Simulation summary

Sr4PbO5 in I4 by r2SCAN shifted to the HSE06 gap => direct absorption edge (α = 1 μm⁻¹) 4.04 eV, calculated absorption onset relative to the band gap 0.27 eV, direct absorption edge (α = 10 μm⁻¹) 4.06 eV, direct-transition absorption coefficient α(589 nm) 0.00 per μm, ideal solar cell efficiency η (thickness L = 0.5 μm, direct absorption) 0.0 %
CaCl2 in Pbcn, No. 60 by r2SCAN+rVV10 shifted to the HSE06 gap => direct absorption edge (α = 1 μm⁻¹) 7.38 eV, calculated absorption onset relative to the band gap 0.21 eV, direct absorption edge (α = 10 μm⁻¹) 7.66 eV, direct-transition absorption coefficient α(589 nm) 0.00 per μm, ideal solar cell efficiency η (thickness L = 0.5 μm, direct absorption) 0.0 %
C12H12Br3N2Sb in P-1, No. 2 by r2SCAN+rVV10 shifted to the HSE06 gap => direct absorption edge (α = 1 μm⁻¹) 3.49 eV, calculated absorption onset relative to the band gap 0.14 eV, direct absorption edge (α = 10 μm⁻¹) 4.08 eV, direct-transition absorption coefficient α(589 nm) 0.00 per μm, ideal solar cell efficiency η (thickness L = 0.5 μm, direct absorption) 1.2 %
C6H3Li2N3O7 in P21 by r2SCAN+rVV10 shifted to the HSE06 gap => direct absorption edge (α = 1 μm⁻¹) 4.48 eV, calculated absorption onset relative to the band gap 0.20 eV, direct absorption edge (α = 10 μm⁻¹) 5.41 eV, direct-transition absorption coefficient α(589 nm) 0.00 per μm, ideal solar cell efficiency η (thickness L = 0.5 μm, direct absorption) 0.0 %
C22H34CoN2O20Zn in P-1, No. 2 by r2SCAN+U+rVV10 shifted to the HSE06 gap => direct absorption edge (α = 1 μm⁻¹) 4.48 eV, calculated absorption onset relative to the band gap 0.19 eV, direct absorption edge (α = 10 μm⁻¹) 4.93 eV, direct-transition absorption coefficient α(589 nm) 0.00 per μm, ideal solar cell efficiency η (thickness L = 0.5 μm, direct absorption) 0.0 %
VOBrCl in C2, No. 5 by r2SCAN+U+rVV10 shifted to the HSE06 gap => direct absorption edge (α = 1 μm⁻¹) 2.80 eV, calculated absorption onset relative to the band gap 0.01 eV, direct absorption edge (α = 10 μm⁻¹) 3.10 eV, direct-transition absorption coefficient α(589 nm) 0.00 per μm, ideal solar cell efficiency η (thickness L = 0.5 μm, direct absorption) 7.1 %
TlHCO2 in Pnna by r2SCAN shifted to the HSE06 gap => direct absorption edge (α = 1 μm⁻¹) 4.43 eV, calculated absorption onset relative to the band gap 0.01 eV, direct absorption edge (α = 10 μm⁻¹) 4.75 eV, direct-transition absorption coefficient α(589 nm) 0.00 per μm, ideal solar cell efficiency η (thickness L = 0.5 μm, direct absorption) 0.0 %
C7H8N2OS in P21/c by r2SCAN+rVV10 shifted to the HSE06 gap => direct absorption edge (α = 1 μm⁻¹) 4.48 eV, calculated absorption onset relative to the band gap 0.04 eV, direct absorption edge (α = 10 μm⁻¹) 4.48 eV, direct-transition absorption coefficient α(589 nm) 0.00 per μm, ideal solar cell efficiency η (thickness L = 0.5 μm, direct absorption) 0.0 %
Li5AmO5 in C2/m, No. 12 by r2SCAN shifted to the HSE06 gap => direct absorption edge (α = 1 μm⁻¹) 3.53 eV, calculated absorption onset relative to the band gap 0.40 eV, direct absorption edge (α = 10 μm⁻¹) 4.68 eV, direct-transition absorption coefficient α(589 nm) 0.00 per μm, ideal solar cell efficiency η (thickness L = 0.5 μm, direct absorption) 1.4 %
Sr2P2Se6 in R-3, No. 148 by r2SCAN+rVV10 shifted to the HSE06 gap => direct absorption edge (α = 1 μm⁻¹) 3.40 eV, calculated absorption onset relative to the band gap 0.38 eV, direct absorption edge (α = 10 μm⁻¹) 3.58 eV, direct-transition absorption coefficient α(589 nm) 0.00 per μm, ideal solar cell efficiency η (thickness L = 0.5 μm, direct absorption) 1.5 %
FrAgF4 in Immm, No. 71 by r2SCAN shifted to the HSE06 gap => direct absorption edge (α = 1 μm⁻¹) 3.98 eV, calculated absorption onset relative to the band gap 0.25 eV, direct absorption edge (α = 10 μm⁻¹) 4.21 eV, direct-transition absorption coefficient α(589 nm) 0.00 per μm, ideal solar cell efficiency η (thickness L = 0.5 μm, direct absorption) 0.0 %
C14H11NO in P2_1, No. 4 by r2SCAN+rVV10 shifted to the HSE06 gap => direct absorption edge (α = 1 μm⁻¹) 3.67 eV, calculated absorption onset relative to the band gap 0.03 eV, direct absorption edge (α = 10 μm⁻¹) 3.96 eV, direct-transition absorption coefficient α(589 nm) 0.00 per μm, ideal solar cell efficiency η (thickness L = 0.5 μm, direct absorption) 0.6 %
Li4BiScO6 in C2 by r2SCAN shifted to the HSE06 gap => direct absorption edge (α = 1 μm⁻¹) 3.84 eV, calculated absorption onset relative to the band gap 0.20 eV, direct absorption edge (α = 10 μm⁻¹) 4.17 eV, direct-transition absorption coefficient α(589 nm) 0.00 per μm, ideal solar cell efficiency η (thickness L = 0.5 μm, direct absorption) 0.2 %
Sn2OF2 in C2/m, No. 12 by r2SCAN+rVV10 shifted to the HSE06 gap => direct absorption edge (α = 1 μm⁻¹) 3.44 eV, calculated absorption onset relative to the band gap 0.32 eV, direct absorption edge (α = 10 μm⁻¹) 3.54 eV, direct-transition absorption coefficient α(589 nm) 0.00 per μm, ideal solar cell efficiency η (thickness L = 0.5 μm, direct absorption) 1.4 %
triclinic Rb2Cr2O7 by r2SCAN shifted to the HSE06 gap => direct absorption edge (α = 1 μm⁻¹) 4.28 eV, calculated absorption onset relative to the band gap 0.01 eV, direct absorption edge (α = 10 μm⁻¹) 4.40 eV, direct-transition absorption coefficient α(589 nm) 0.00 per μm, ideal solar cell efficiency η (thickness L = 0.5 μm, direct absorption) 0.0 %
C16H15N3O2 in Cc, No. 9 by r2SCAN+rVV10 shifted to the HSE06 gap => direct absorption edge (α = 1 μm⁻¹) 3.69 eV, calculated absorption onset relative to the band gap 0.15 eV, direct absorption edge (α = 10 μm⁻¹) 3.95 eV, direct-transition absorption coefficient α(589 nm) 0.00 per μm, ideal solar cell efficiency η (thickness L = 0.5 μm, direct absorption) 0.7 %
K4TlBr5 in Immm, No. 71 by r2SCAN+rVV10 shifted to the HSE06 gap => direct absorption edge (α = 1 μm⁻¹) 4.47 eV, calculated absorption onset relative to the band gap 0.04 eV, direct absorption edge (α = 10 μm⁻¹) 4.50 eV, direct-transition absorption coefficient α(589 nm) 0.00 per μm, ideal solar cell efficiency η (thickness L = 0.5 μm, direct absorption) 0.0 %
TlGeF5 in C2/c, No. 15 by r2SCAN shifted to the HSE06 gap => direct absorption edge (α = 1 μm⁻¹) 5.97 eV, calculated absorption onset relative to the band gap 0.34 eV, direct absorption edge (α = 10 μm⁻¹) 6.22 eV, direct-transition absorption coefficient α(589 nm) 0.00 per μm, ideal solar cell efficiency η (thickness L = 0.5 μm, direct absorption) 0.0 %
SrSn2F6 in C2/c by r2SCAN shifted to the HSE06 gap => direct absorption edge (α = 1 μm⁻¹) 4.70 eV, calculated absorption onset relative to the band gap 0.07 eV, direct absorption edge (α = 10 μm⁻¹) 4.98 eV, direct-transition absorption coefficient α(589 nm) 0.00 per μm, ideal solar cell efficiency η (thickness L = 0.5 μm, direct absorption) 0.0 %
CsGaAl2Cl8 in R-3, No. 148 by r2SCAN+rVV10 shifted to the HSE06 gap => direct absorption edge (α = 1 μm⁻¹) 5.45 eV, calculated absorption onset relative to the band gap 0.03 eV, direct absorption edge (α = 10 μm⁻¹) 5.74 eV, direct-transition absorption coefficient α(589 nm) 0.00 per μm, ideal solar cell efficiency η (thickness L = 0.5 μm, direct absorption) 0.0 %
Cs2Na3TlO4 in P2_1/c, No. 14 by r2SCAN shifted to the HSE06 gap => direct absorption edge (α = 1 μm⁻¹) 2.97 eV, calculated absorption onset relative to the band gap 0.04 eV, direct absorption edge (α = 10 μm⁻¹) 3.46 eV, direct-transition absorption coefficient α(589 nm) 0.00 per μm, ideal solar cell efficiency η (thickness L = 0.5 μm, direct absorption) 4.9 %
K2GeSe2S in P-1, No. 2 by r2SCAN+rVV10 shifted to the HSE06 gap => direct absorption edge (α = 1 μm⁻¹) 3.33 eV, calculated absorption onset relative to the band gap 0.32 eV, direct absorption edge (α = 10 μm⁻¹) 3.77 eV, direct-transition absorption coefficient α(589 nm) 0.00 per μm, ideal solar cell efficiency η (thickness L = 0.5 μm, direct absorption) 2.3 %
Mg3BN3 in P6_3/m, No. 176 by r2SCAN shifted to the HSE06 gap => direct absorption edge (α = 1 μm⁻¹) 3.78 eV, calculated absorption onset relative to the band gap 0.58 eV, direct absorption edge (α = 10 μm⁻¹) 4.44 eV, direct-transition absorption coefficient α(589 nm) 0.00 per μm, ideal solar cell efficiency η (thickness L = 0.5 μm, direct absorption) 0.3 %
Gd2Be2GeO7 in P-421m by r2SCAN shifted to the HSE06 gap => direct absorption edge (α = 1 μm⁻¹) 6.41 eV, calculated absorption onset relative to the band gap 0.09 eV, direct absorption edge (α = 10 μm⁻¹) 6.54 eV, direct-transition absorption coefficient α(589 nm) 0.00 per μm, ideal solar cell efficiency η (thickness L = 0.5 μm, direct absorption) 0.0 %